First-principles data

chlorine substituting for oxygen in amorphous gallium zinc oxide with Ga:Zn = 1:2 / HSE06 hybrid DFT (remark: a learned potential made the glass; not checked against measurements) / width (standard deviation) of the distribution over sites of V_O filling energies (from half a molecule of Cl2, charge going from 0 to +1, EF = E_CBM) 0.14 eV / width (standard deviation) of the distribution over sites of V_O filling energies (from half a molecule of Cl2, charge going from +2 to +1, EF = E_CBM) 0.38 eV
substitutional Cl at the O site in a-InGaZnO with In:Ga:Zn = 4:1:1 / HISS (remark: a learned potential made the glass; not checked against measurements; the sites that gave a value needn't be typical) / width (standard deviation) of the distribution over sites of V_O filling energies (from half a molecule of Cl2, charge going from +2 to +1, EF = E_CBM) 0.68 eV
Cl on O's site in amorphous Ga-Zn oxide (Ga:Zn = 1:5) / r2SCAN meta-GGA (remark: a learned potential made the glass; not checked against measurements) / width (standard deviation) of the distribution over sites of V_O filling energies (from half a molecule of Cl2, charge going from +2 to +1, EF = E_CBM) 0.71 eV